Simulation summary

With DD-PBE0+SOC, we obtain for BeMgSi2P4 in I-4, No. 82 a theoretical lowest direct band-gap energy E_dir of 1.915 eV. With r2SCAN, we obtain for GeHf2C3 in P3m1 (remark: doubtful) an electron band mass of 0.67 m_e.